1. Al₂Si₂O₇(010) (#14), 14.0 Å slab: MS0 electron affinity (EA) 3.11 eV
2. KBrF₄ (#140), O_F, site fraction 1/16: GGA-PBEsol net spin magnetization integrated over the cell 1 Bohr magnetons, maximum site-projected spin moment 0.382 Bohr magnetons
3. Sc₄ZrCu₅(110) (#123), 9.0 Å slab: HSE (remark: doubtful: it includes the strain energy of another functional's geometry) surface formation energy 1.41 J/m^2
4. Au, Li_Au, site fraction 1/27: r²SCAN lattice parameter along the a axis 4.111 Å, average distance from the dopant site to its 12 nearest neighbors 2.865 Å, ΔV/V (per-atom volumes) -0.867 %
5. GaPbIO₆(112̄0) (#149), 7.8 Å slab: HSE electron affinity (EA) 4.45 eV
6. ζ′-Au₅Sn, Nb_Au (next to 10 Au and 2 Sn), site fraction 1/20: r²SCAN+rVV10 density of states within about 0.4 eV of the Fermi energy 0.357 states/eV per atom
7. ScNi₂Al (#225), Cu_Ni, site fraction 1/16: HSE12 density of states within about 0.4 eV of the Fermi energy 0.374 states/eV per atom
8. ordered ZrS₁.₅Te₀.₅ (#12), Br_S (site 2 of 3), site fraction 1/18: rVV10 energy of substitution 0.09 eV